We ran DFT (r2SCAN) on Zr₂GeO₂ (Cmcm, no. 63) and found that its mass per unit volume is 6.34 g cm⁻³, its energy relative to competing phases is 112 meV/atom, its crystal binding energy relative to isolated atoms is 6.67 eV per atom and its density of states at the Fermi level is 0.17 per eV per atom. We ran DFT (r2SCAN) on Zr₂CrGe₂C (R3̄m, no. 166) and found that its V/N is 16.4 Å³ per atom.